Sr4YSc7O16 (Pm) by SevenNet-l3i5 (machine-learned potential) => enthalpy of mixing ΔH_mix from the Pnma end members SrY2O4 and SrSc2O4 9.923 meV per atom